Calculated properties

monoclinic PbHfSr2O6(010) slab (P2_1/c, monoclinic), t_film = 11.8 Å
functional: r²SCAN
surface energy σ: 1.23 J/m2

hexagonal Al3Ni2Sc (P6_3/mmc, hexagonal), Zn_Ni defect, site fraction 1/16
functional: LDA
remark: doubtful: it includes the strain energy of another functional's geometry
energy of substitution: 1.24 eV

tetragonal Ga4AgAu3Sr2 (P-4m2, tetragonal), Vac_Sr^{0} defect, 30-site supercell, all Δμ = 0 relative to the elemental phases
functional: r2SCAN+rVV10
formation energy E_f: 3.66 eV

trigonal NiVSi (P3m1, trigonal), Al_Si defect (next to 4 Ni and 6 V), site fraction 1/12
functional: N12
remark: doubtful: it includes the strain energy of another functional's geometry
energy of substitution: 0.84 eV

monoclinic Cu4Ni3(100) slab (C2/m, monoclinic), t_film = 10.8 Å
functional: PBEsol+DMFT
highest long-lived on-site d-electron moment in the paramagnetic (PM) phase: 0.716 Bohr magnetons
max. instantaneous d moment: 1.015 Bohr magnetons
quasiparticle mass enhancement 1/Z: 3.414

tetragonal Ru4NbY3 (P4/mmm, tetragonal), Vac_Ru^{0} defect (9-fold site), 32 atoms per supercell
functional: HSEsol
density of states within about 0.4 eV of the Fermi energy: 0.432 states/eV per atom

TiTa2Ge3Si3 (C2)
functional: LDA
remark: doubtful: it includes the strain energy of another functional's geometry
E_form: -0.48 eV/atom

CuGaGe (F-43m), (110) surface, 8.2 Å film
functional: HISS+SOC
vacuum work function: 4.61 eV

rhombohedral Ga3InN2As2(11-20) slab (R3m, rhombohedral), t_film = 9.1 Å
functional: HSE
theoretical E_g^dir: 0.544 eV

tetragonal TlS(100) slab (I4/mcm, tetragonal), t_film = 11.5 Å
functional: HSE
theoretical E_gap: 1.81 eV
measured: bulk TlS (I4/mcm): band gap 0.9 eV

orthorhombic MnCsO4(001) slab (Pnma, orthorhombic), t_film = 7.9 Å
functional: HISS+SOC
theoretical E_gap: 4.31 eV

triclinic SnCd2SeS3 (P1, triclinic)
functional: PET-OMAD-S (machine-learned potential)
aggregate shear-wave velocity V_S: 1.783 km s⁻¹
Θ_D (elastic): 200.8 K

rhombohedral Tl3AsSe3 (R3m, rhombohedral)
functional: GW (G0W0 from PBE)
theoretical E_gap: 1.23 eV
measured: band gap 1.3 eV

triclinic GaPdF6 (P-1, triclinic)
functional: PET-MAD-S 1.6 (machine-learned potential)
lowest optical phonon frequency at Γ (imaginary shown as negative): 137.8 cm^-1

Hf2Ta3 (C2/m)
functional: GGA-PBEsol
bulk modulus: 157 GPa

monoclinic GaNi6Fe5 (C2/m, monoclinic)
functional: HSE
remark: doubtful: it includes the strain energy of another functional's geometry
E_form: -0.19 eV/atom